- RbS4Sb2 in P-1, #2, antimony-121 Mössbauer spectra: r²SCAN+rVV10 site-averaged isomer shift δIS (rel. to InSb) -4.79 mm/s
- K3La2CeS6 in C2/m: HSE06 hybrid DFT calculated smallest valence-to-conduction band separation at the same k-point 3.03 eV
- sodium thallium gallium bromide (NaTlGaBr3) in P21/m, #11: r²SCAN+rVV10 EFG tensor eigenvalue Vzz for Na -0.195 ×10²¹ V/m², quadrupole asymmetry parameter for sodium 0.05, magnitude of e²qQ/h at the Na site 0.490 MHz, frequency of the uppermost Na NQR line 0.245 MHz, EFG tensor eigenvalue Vzz for Tl -10.9 ×10²¹ V/m², quadrupole asymmetry parameter for thallium 0.46
- C3O9Rb2Sr2 in I213, #199: r2SCAN meta-GGA ΔE(VB1–VB2) 0.00 eV